{"formula": "orthorhombic Ba2SnGe2 (barium tin germanide)", "sg": "Cmmm", "xc": "DFT-r2SCAN", "electric field gradient Vzz at Ba [×10²¹ V/m²]": 6.92, "Ba-site field-gradient asymmetry parameter": 0.35, "Ba quadrupolar coupling constant CQ (absolute value) [MHz]": 39.5, "highest NQR transition frequency for Ba [MHz]": 20.1, "electric field gradient Vzz at Sn [×10²¹ V/m²]": -25.9, "Sn-site field-gradient asymmetry parameter": 0.73}